Computed values

Within PBE0@PBE, tetragonal In<sub>2</sub>AlP<sub>3</sub> (space group I-4m2) (at the lattice parameters of In<sub>2</sub>AlAs<sub>3</sub>) is found to have a calculated E<sub>g</sub> (direct) of 1.750 eV. Within r²SCAN, monoclinic Mo<sub>2</sub>SiGe<sub>3</sub> (space group Pm) is found to have a unit cell dimension a of 6.279 Å, a b of 3.428 Å, a unit cell dimension c of 8.534 Å, a mass per unit volume of 7.917 g cm⁻³, an avg. NN distance r<sub>NN</sub> of 2.566 Å and a ∠(a, c) of the conventional cell of 90.12 deg.